Simulation summary

free-standing graphene sheet with a six-atom vacancy (one ring), N substituted at its 6 edge sites and one Cl₂ molecule on top, physisorbed
functional: r²SCAN+rVV10
largest atomic shift in the 2D host lattice: 0.04 Å
magnetic moment from the integrated net spin density: 0.00 μ_B